When LiCaBi [No. 216] is calculated with HSE06, the calculated direct band gap is 2.00 eV.
When NbVBr2Cl4 [No. 5] is calculated with r2SCAN+U+rVV10, the magnetization M is 0.00 μB per atom.
We ran r2SCAN on Na2CoFe2O5 [No. 4] and found that its magnetization M is 0.00 μB per atom.
We ran r2SCAN on AgMn2FeTe4 [No. 17] and found that its cell volume per atom is 30.4 Å^3/atom.
When Cr2VO3(OH)3 [No. 31] is calculated with r2SCAN+U+rVV10, the largest local moment is 2.41 μB, the magnetization is 0.00 T and the energy by which FM order is favored over the best competing order is -8 meV per magnetic atom.
When B2O3 [No. 122] is calculated with HSE06, the heat of formation is -2.46 eV per atom. Experiment gives B2O3 (hexagonal, P3121) a formation enthalpy of -1272.8 kJ/mol, or -2.6383 eV/atom (298 K).
When Fe7RhN [No. 119] is calculated with r2SCAN, the calculated bandgap energy is 0.00 eV.
We ran vdW-DF3-opt2 on FeOCl-type TiNBr and found that its magnetization M is 0.00 μB per atom.